- clean AlN(10$\bar{1}$0) slab, surface Al atom (bonded to 3 N, and to O of the adsorbate; 0.1 Å above the adsorbate-free surface's top heavy atom; one of 2 alike) beside reacted acetylacetone (enol) (split into C5H7O2 (on Al and N) and H (on N)), coverage 1.08 × 10¹⁴ cm⁻²: PBEsol ΔSCF on r2SCAN+rVV10 geometries (remark: its lab check passed, but had no case like this; its calibration, in a metal, may not carry over; other products may be lower) binding energy E$_{b}$ of the aluminum 2p3/2 level with respect to the vacuum level of the surface without adsorbates (calibrated to one measured line) 77.94 eV
- non-crystalline Al$_{2}$O$_{3}$ carrying 7.2 OH per nm² of surface, Al atom (bonded to 3 N, and to O of the surface) of intact adsorbed Al(NMe2)3, coverage 0.90 × 10¹⁴ cm⁻²: r2SCAN ΔSCF on r2SCAN+rVV10 geometries (remark: its lab check passed, but had no case like this; one small patch, and a learned potential made the glass; the surface is metastable, as it has a lower form; its calibration, in a metal, may not carry over; at best metastable, as a reacted form is lower; a bond of the surface opens) binding energy E$_{b}$ of the aluminum 2p3/2 level with respect to the vacuum level of the surface without adsorbates (calibrated to one measured line) 78.87 eV
- pristine W(110), Al atom (in C2H6Al; bonded to 2 C, and to 4 W of the surface) of the adsorbed product of the step AlMe3 → AlMe2* + Me*, coverage 0.88 × 10¹⁴ cm⁻²: PBEsol ΔSCF on r2SCAN+rVV10 geometries (remark: its lab check passed, but had no case like this; its calibration, in a metal, may not carry over; the product may have lower forms) Fermi-referenced Al 2p3/2 XPS binding energy calibrated to a single measured peak 72.26 eV
- bare RuAl(110), surface Al atom (bonded to 6 Ru and 4 Al, and to Cl and P of the adsorbate; level with the adsorbate-free surface's top heavy atom; one of 2 alike) beside reacted PCl3 (split into P (on Al and Ru) and 3 × Cl (on Al and Ru)), coverage 1.00 per nm²: RPBE ΔSCF on r2SCAN+rVV10 geometries (remark: its lab check passed, but had no case like this; its calibration, in a metal, may not carry over; other products may be lower) Fermi-referenced Al 2p3/2 XPS binding energy calibrated to a single measured peak 72.77 eV